1. Ni_W-V_S defect pair in a free-standing 2H-WS2 monolayer: HSE06 hybrid DFT q at E_F = E_VBM + E_g/2 0.00 e, maximum stable charge state 1 e, most negative thermodynamically stable charge -1 e
2. Si substituting for Se in freestanding pentagonal-structured monolayer PdSe2: HSE06 hybrid DFT (remark: a charge is only barely stable) q at E_F = E_VBM + E_g/2 0.00 e, maximum stable charge state 0.00 e, most negative thermodynamically stable charge -1 e